At the LAK on r2SCAN geometries level, a Zn atom (bonded to 4 O; 3.54 Å from the defect) at interstitial H (charge -1; as H on metal; nearest metals In at 1.8 Å, Ga at 2.2 Å, Zn at 2.3 Å, In at 3.1 Å and In at 3.3 Å) in amorphous mixed oxide of indium, gallium and zinc in the atomic proportions 3:1:2 (remark: such values missed their lab check; a learned potential made the glass; usually not the lowest form at this charge) shows a ⁶⁷Zn quadrupolar coupling constant C_Q of -18.9 MHz. At the rev-vdW-DF2//r2SCAN+rVV10 level, the reaction Al(CO)* + 3 F* → Al vacancy + AlF3(CO)(g) at a top Al atom (originally bonded to 5 F) on surface site with coordination number 5 on α-AlF3(01-12) (1.92 nm² cell) (remark: not checked against measurements) shows a desorption energy (E_des) of the etch product of 4.99 eV. At the r2SCAN level, copper at the boron position in zirconium boride (space group P6/mmm) (rich limits set by the pure elements or spontaneous vacancies, ignoring other compounds) (remark: not checked against measurements; may not be converged with the cell's size) shows a Cu impurity formation energy in the Zr-rich limit, referenced to bulk Cu of 0.78 eV and a Cu impurity formation energy in the B-rich limit, referenced to bulk Cu of 2.38 eV. At the r2SCAN level, substitutional Cl on Mo sites at the (114)[1-10] symmetric tilt grain boundary of C11b-MoSi2 (substituting for Mo 0.3 Å from the boundary plane, one solute atom per 0.81 nm²) (remark: not checked against measurements) shows a solute segregation energy, referenced to a substitutional site in bulk MoSi2 (negative values favour segregation) of -1.62 eV.